Simulation summary

Task: estimate the DFT (PBEsol) result for Sc at the Σ11 (113)[1-10] symmetric tilt grain boundary in fcc Cu (1.18 solute atoms per nm²) (remark: the same calculation in r2SCAN missed its lab check).
Answer: segregation energy at the most favorable segregation site, referenced to the lowest-energy bulk Cu site (negative means segregation is favorable) -0.36 eV